CoSi₂, type A step (close-packed edge, {100}-type riser) between (111) terraces, fluorite structure, unreconstructed, terrace ending in a whole Si-Co-Si layer, one layer high, from the vicinal (223) surface with terraces 15.2 Å wide, second lowest-energy edge termination in PBEsol at midway chemical potentials, whose least coordinated atom is Si with 5 neighbours, stoichiometric, for the Co atom with 5 neighbours within 2.76 Å | PBEsol | outward relaxation perpendicular to the vicinal surface relative to the bulk-terminated position: -0.04 Å | average bond length change relative to bulk: -1.4 % | centroid of the occupied d-projected DOS with respect to E_F: -1.77 eV